crystal; symmetry; method; result
C9H10Cl2N2; P-1; r²SCAN + spin-orbit coupling; "VB spin splitting 0.00 meV; valence-band spin-splitting coefficient α 0.00 eV Å; CB spin splitting 0.00 meV; conduction-band spin-splitting coefficient α 0.00 eV Å"
Cs3RbCu2As2; Pm, #6; r²SCAN + spin-orbit coupling; "VB spin splitting 0.00 meV; valence-band spin-splitting coefficient α 0.05 eV Å; CB spin splitting 0.00 meV"
CaSnSi4O10; P4/ncc; r²SCAN + spin-orbit coupling; "VB spin splitting 0.00 meV; valence-band spin-splitting coefficient α 0.00 eV Å; CB spin splitting 0.00 meV; conduction-band spin-splitting coefficient α 0.00 eV Å"
Rb4Ru2OCl10; I4/mmm, #139; r²SCAN + spin-orbit coupling; "VB spin splitting 0.00 meV; valence-band spin-splitting coefficient α 0.00 eV Å; CB spin splitting 0.00 meV; conduction-band spin-splitting coefficient α 0.00 eV Å"
NH4V3O8; P21/m, #11; r²SCAN + spin-orbit coupling; "VB spin splitting 0.00 meV; valence-band spin-splitting coefficient α 0.00 eV Å; CB spin splitting 0.00 meV; conduction-band spin-splitting coefficient α 0.00 eV Å"
TlPdPaSe3; Cmcm, #63; r²SCAN + spin-orbit coupling; "VB spin splitting 0.00 meV; valence-band spin-splitting coefficient α 0.00 eV Å; CB spin splitting 0.00 meV; conduction-band spin-splitting coefficient α 0.00 eV Å"
C23H27N3O3S; P1, #1; r²SCAN + spin-orbit coupling; "VB spin splitting 0.00 meV; CB spin splitting 0.00 meV"
Na5SrTaP4; Cc; r²SCAN + spin-orbit coupling; "VB spin splitting 6 meV; CB spin splitting 0.00 meV; conduction-band spin-splitting coefficient α 0.07 eV Å"
YSeF; R-3m, #166; r²SCAN + spin-orbit coupling; "VB spin splitting 0.00 meV; valence-band spin-splitting coefficient α 0.00 eV Å; CB spin splitting 0.00 meV; conduction-band spin-splitting coefficient α 0.00 eV Å"
Sr3SnAt2; Immm, #71; r²SCAN + spin-orbit coupling; "VB spin splitting 0.00 meV; valence-band spin-splitting coefficient α 0.00 eV Å; CB spin splitting 0.00 meV; conduction-band spin-splitting coefficient α 0.00 eV Å"
La2AgAlTe5; Cmc21, #36; r²SCAN + spin-orbit coupling; "VB spin splitting 6 meV; valence-band spin-splitting coefficient α 0.31 eV Å; CB spin splitting 4 meV"
C12H18NiO4; P-1, #2; r²SCAN + spin-orbit coupling; "VB spin splitting 0.00 meV; valence-band spin-splitting coefficient α 0.00 eV Å; CB spin splitting 0.00 meV; conduction-band spin-splitting coefficient α 0.00 eV Å"
SrYAgTe2S; Cmcm, #63; r²SCAN + spin-orbit coupling; "VB spin splitting 0.00 meV; valence-band spin-splitting coefficient α 0.00 eV Å; CB spin splitting 0.00 meV; conduction-band spin-splitting coefficient α 0.00 eV Å"
LiAcOI2; P4/nmm, #129; r²SCAN + spin-orbit coupling; "VB spin splitting 0.00 meV; valence-band spin-splitting coefficient α 0.00 eV Å; CB spin splitting 0.00 meV; conduction-band spin-splitting coefficient α 0.00 eV Å"
Rb2SbO(OH)5; P-1, #2; r²SCAN + spin-orbit coupling; "VB spin splitting 0.00 meV; valence-band spin-splitting coefficient α 0.00 eV Å; CB spin splitting 0.00 meV; conduction-band spin-splitting coefficient α 0.00 eV Å"
Tl3Bi2ScS6; C2/m, #12; r²SCAN + spin-orbit coupling; "VB spin splitting 0.00 meV; valence-band spin-splitting coefficient α 0.00 eV Å; CB spin splitting 0.00 meV; conduction-band spin-splitting coefficient α 0.00 eV Å"
Cs2AgVSe4; Fddd, #70; r²SCAN + spin-orbit coupling; "VB spin splitting 0.00 meV; valence-band spin-splitting coefficient α 0.00 eV Å; CB spin splitting 0.00 meV; conduction-band spin-splitting coefficient α 0.00 eV Å"
Y2ZnPdO6; P21/c; r²SCAN + spin-orbit coupling; "VB spin splitting 0.00 meV; valence-band spin-splitting coefficient α 0.00 eV Å; CB spin splitting 0.00 meV; conduction-band spin-splitting coefficient α 0.00 eV Å"
C28H34N4O2; P-1, #2; r²SCAN + spin-orbit coupling; "VB spin splitting 0.00 meV; valence-band spin-splitting coefficient α 0.00 eV Å; CB spin splitting 0.00 meV; conduction-band spin-splitting coefficient α 0.00 eV Å"
MgNb4O10; P1, #1; r²SCAN + spin-orbit coupling; "VB spin splitting 9 meV; CB spin splitting 9 meV"
KScSiSe4; P21/m; r²SCAN + spin-orbit coupling; "VB spin splitting 0.00 meV; valence-band spin-splitting coefficient α 0.00 eV Å; CB spin splitting 0.00 meV; conduction-band spin-splitting coefficient α 0.00 eV Å"
Cs2BaSrF6; P21/c, #14; r²SCAN + spin-orbit coupling; "VB spin splitting 0.00 meV; valence-band spin-splitting coefficient α 0.00 eV Å; CB spin splitting 0.00 meV; conduction-band spin-splitting coefficient α 0.00 eV Å"
C22H36N4O12; P-1, #2; r²SCAN + spin-orbit coupling; "VB spin splitting 0.00 meV; valence-band spin-splitting coefficient α 0.00 eV Å; CB spin splitting 0.00 meV; conduction-band spin-splitting coefficient α 0.00 eV Å"
Rb3Hg2F7; I4/mmm, #139; r²SCAN + spin-orbit coupling; "VB spin splitting 0.00 meV; valence-band spin-splitting coefficient α 0.00 eV Å; CB spin splitting 0.00 meV; conduction-band spin-splitting coefficient α 0.00 eV Å"